Task: estimate the one-shot HSE06 on r2SCAN+rVV10 orbitals and geometries result for a freestanding anatase (I41/amd) TiO2 (110) slab with 12 cation layers (1 HF adsorbed on each surface per 25 Å² cell) (remark: not checked against measurements; sensitive to the arrangement of H).
Answer: ionization energy shift with respect to the bare film (referenced to the bulk band edge, average of both faces) 1.92 eV

Q: What does PBEsol + non-self-consistent spin-orbit coupling on rescaled r2SCAN geometries give for a freestanding 0.66 nm (112) film of tetragonal niobium monophosphide [I41md] (6 atomic planes, different top and bottom terminations (top: Nb), ordered array of 3.4 Cl adatoms per nm² on the upper surface) (remark: functionals differ widely on its moments)?
A: The electronic density of states D(EF) per atom of the conducting material is 0.775 states/(eV atom).

Task: estimate the r2SCAN+rVV10 result for indium-doped HfO2 in the polar Pca2_1 phase, In on 6.25% of cation sites with compensating V_O on 1.56% of O sites (on a (111) polar-phase template at -2% epitaxial strain, in its own energetically favored orientation, one Hf30In2O63 quasirandom configuration) (remark: not checked against measurements).
Answer: energy difference from the polar Pca2_1 film, E − E_film(Pca2_1) 0.0 meV per formula unit

Q: What does PBE0-D3(BJ)//ωB97X-D3(BJ) give for the gas-phase ion-pair formation e⁻ + MnCp(CO)2(N2) → MnCp(CO)(N2)⁻ + CO⁺ + e⁻ (remark: not checked against measurements; the double hybrid and the other functionals disagree)?
A: The thermochemical threshold Eth(0 K) is 14.80 eV.

Q: What does r2SCAN+rVV10 give for initially bare hexagonal La2O3(0001), after replacing 5.8 O per nm² by 2 F each (1.20 nm² cell) (remark: a rebuilt layer, which a real surface needn't reach; the slab may be too thin)?
A: The number of back bonds broken in the simulation cell is 25.

Q: What does r2SCAN molecular dynamics give for the recoil ejection of H2O from the surface of fluorinated monoclinic HfO2(001), with 7.6 bridging F per nm², then modified (added HF: 5.7 per nm²) (1.552 eV center-of-mass recoil of H2O along the outward normal, with its O atom 0.31 Å below the highest atom and 1 O-Hf bond to the substrate, cell area 1.06 nm², T = 0 K, one trajectory) (remark: may be off, as the trajectory didn't conserve energy well)?
A: The magnetic moment summed over the atomic spheres of the H2O at 13.3 fs is 0.00 Bohr magnetons, the magnetic moment summed over the atomic spheres of the H2O at 29.8 fs is 0.00 Bohr magnetons, the magnetic moment summed over the atomic spheres of the H2O at 50.8 fs is 0.00 Bohr magnetons, the magnetic moment summed over the atomic spheres of the H2O at 73.3 fs is 0.00 Bohr magnetons, the magnetic moment summed over the atomic spheres of the H2O at 100.3 fs is 0.00 Bohr magnetons and the magnetic moment summed over the atomic spheres of the H2O at 130.3 fs is 0.00 Bohr magnetons.

Q: What does r2SCAN molecular dynamics give for the recoil ejection of Cl from the surface of hydroxylated α-Al2O3(0001), with 15.3 bridging OH per nm², then modified (added HCl: 0.7 per nm²) (kick along the outward normal to the Cl atom, which has no covalent bonds to the surface and is outermost, 1.37 nm² cell at 0 K, one trajectory after a recoil of 6.084 eV)?
A: The maximum restoring force on the Cl atom is 1.41 eV/Å, the height of the Cl atom above its initial position when the force peaks is 0.74 Å, the trajectory angle to the surface normal upon detachment of the chlorine is 2 deg, the E∥ of Cl as it clears the surface is 0.00 eV, the total kinetic energy of the slab atoms at the moment the Cl comes clear is 0.07 eV and the displacement of the most displaced slab atom as the chlorine atom clears the surface is 0.28 Å.

Q: What does ωB97M-V/SMD//B3LYP-D4 give for the aqueous-phase reaction of HF plus H3O⁺ with the zirconium silicate model cluster Zr(OSiH3)2(OH)–OSiH3 that breaks the Zr–O bond (3 additional explicit water molecules, 1 M preassociated etchant, incoming ligand binds to the metal first) (remark: this method missed its lab check; includes the metal's uptake of water; the metal may hold too few waters; forms with a further bridge, which can be much lower, were left out)?
A: The ΔG(separated reactants → reactant complex) at 25 °C is -66.1 kJ/mol, the ΔG_TS1 relative to the sum of the isolated reactants (Zr–F bond making, T = 25 °C) is -37.2 kJ/mol, the G(first intermediate) − G(separated reactants) at 25 °C (intermediate with the bond intact and a new non-water group on the metal) is -42.6 kJ/mol, the relative Gibbs energy of TS2 (2 H transfers, 25 °C, separated reactants = 0) is -38.6 kJ/mol, the Gibbs energy of the 2nd intermediate with respect to the infinitely separated reactants at 25 °C (bond retained, new group other than water coordinated to the metal) is -84.6 kJ/mol and the G(INT3) − G(separated reactants) at 25 °C with the bond intact and a new non-water group bound to the metal is -82.3 kJ/mol.